DFT results

* In3Te [Imm2]: r2SCAN lattice parameter a 4.405 angstrom, b lattice parameter 11.57 angstrom, unit cell dimension c 4.659 angstrom, ρ_calc 6.602 g/cm3, average nearest-neighbor distance 3.058 angstrom